First-principles data

| Compound | Symmetry | Theory | Result |
|---|---|---|---|
| InPuCl5 | C2/c | r2SCAN+rVV10 | atomic volume 29 Å^3/atom |
| NbW4Ir5 | P4/mmm | r2SCAN meta-GGA | Bader partial charge averaged over Nb sites 1.14 e; Bader partial charge averaged over W sites 0.92 e; Bader partial charge averaged over Ir sites -0.97 e |